Calculated properties

HSE06 predicts that BiHfAl in P4/nmm, tetragonal (on the lattice of MgHfBi) has a density of states within about 0.2 eV of the Fermi level of 0.310 states/eV per atom.